Calculated properties

NaCl by SCAN -> lattice constant a 5.564 Å; vs experiment: a = 5.628 Å (rock salt, native rock salt, trace KCl)
Pt by revTPSS -> incompressibility 291 GPa; vs experiment: bulk modulus 276 GPa (fcc, 298 K, annealed)